Q: What does hybrid DFT (HSE06) give for the (112̄0) facet of rhombohedral ordered InAs₀.₄Sb₀.₆ [#166] (4.1 Å slab) (remark: doubtful: it includes the strain energy of another functional's geometry)?
A: The γ_surf is 0.24 J/m².

Q: What does rev-vdW-DF2 give for an isolated sheet of monoclinic ordered WSe₀.₅Te₁.₅ [#10] (thickness 1 layer)?
A: The electron effective mass is 0.36 m₀.

Q: What does HSE12s give for Zn replacing Ga (Zn(Ga)) in tetragonal HfZr₂Ga₂ [#127] (1/12 substitution)?
A: The density of electronic states g(E) within roughly 0.4 eV on either side of the Fermi level is 0.901 states/eV per atom.

Q: What does r2SCAN+SOC give for a neutral Mo vacancy (next to 8 Mo) in V3Mo5 [Im-3m] (32-atom cell, Mo-rich) (remark: doubtful: the cell, or its vacuum, may be too small for this result)?
A: The E_f is 3.77 eV.

Q: What does HSEsol give for Al replacing Zn (Al(Zn)) (6-fold site) in hexagonal SrZn₅ [#191] (1/30 substitution)?
A: The density of electronic states g(E) within roughly 0.4 eV on either side of the Fermi level is 0.314 states/eV per atom.

Q: What does hybrid DFT (HSE06) give for P substituting for C in ScB2C [Pmma] (1 in 8)?
A: The density of electronic states g(E) within roughly 0.4 eV on either side of the Fermi level is 0.179 states/eV per atom.

Q: What does HSE12s give for the (100) facet of monoclinic TiNbSi₄ [#12] (20.4 Å slab)?
A: The WF is 4.30 eV.

Q: What does r2SCAN+rVV10 give for Mn replacing Sn (Mn(Sn)) in stannite Cu₂ZnSnS₄ (1/4 substitution) (remark: doubtful: the moment doesn't fit the electron count, so bands are partly filled on this k-mesh)?
A: The net magnetic moment of the simulation cell (spin only) is 3.111 μ_B and the highest spin magnetic moment among all atomic sites is 3.877 μ_B.